DFT results

an isolated pair of neutral Ga and Ag atoms, lowest electronic state found, spin-unrestricted; scalar-relativistic r2SCAN; net number of unpaired spins (2.2 Å apart) 0.00